First-principles data

HSE06 predicts that triclinic Cs4Sb4TeS7 (No. 2) has a theoretical band gap in the presence of spin-orbit coupling of 2.31 eV.
HSE06 predicts that cubic LiMg6InS8 (No. 225) has a theoretical band gap in the presence of spin-orbit coupling of 2.88 eV.